{"compound": "Al substituting for one Si atom at a depth of 0.4 Å in Si-terminated ZrSi2(021)", "system": "axes c < a < b", "method": "rev-vdW-DF2", "z(Al) − z(top atoms of clean surface) [Å]": -0.33, "Δr(Al) relative to the lattice site [Å]": 0.10, "shortest Al–Si distance [Å]": 2.59, "shortest Al–Zr distance [Å]": 2.88, "AIM atomic charge q_Al [e]": 0.34, "Δr_max (host atoms) [Å]": 0.07}
{"compound": "the reaction Al(EtCp)Cl* → AlCl* + (EtCp)* on Al-terminated RuAl(100)", "method": "harmonic transition-state theory on r2SCAN+rVV10//rev-vdW-DF2", "remark": "the same calculation in rev-vdW-DF2 missed its lab check on barriers; no saddle, and the path may rise further", "log10 of the forward rate coefficient in s⁻¹ at 200 °C": 5.9, "log10 of the forward rate coefficient in s⁻¹ at 300 °C": 7.0, "log10 of the forward rate coefficient in s⁻¹ at 400 °C": 7.8, "log10 of the reverse rate coefficient in s⁻¹ per surface site at 300 °C, for unit coverages of the reacting species": 10.5}
{"compound": "amorphous Si3N4 with 4.3 NH2 and 4.3 NH per nm²", "system": "Cl atom (bonded to 3 F, and to N of the surface) of intact adsorbed ClF3, coverage 0.86 per nm²", "method": "r2SCAN+rVV10", "remark": "one small patch, and a learned potential made the glass; the surface is metastable, as it has a lower form; at best metastable, as a reacted form is lower", "smallest bonded Cl–F distance [Å]": 1.79, "d_max(Cl–F) [Å]": 1.81, "Cl–N bond length to the surface [Å]": 2.09, "z − z(top heavy atom of the adsorbate-free surface) [Å]": 0.1}
{"compound": "alpha-Ti", "system": "Ru(Ti)-V(Ti) associate, lowest-energy structure on the migration pathway", "method": "RPBE", "remark": "a rival form or path lies close; the same calculation in PBEsol missed its lab check", "lowest principal elastic dipole moment (positive sign: defect expands the lattice) [eV]": -15.7, "intermediate eigenvalue of the elastic dipole tensor (positive for lattice expansion) [eV]": -11.0, "largest eigenvalue of the defect force-dipole tensor (positive when the defect expands the lattice) [eV]": 1.4}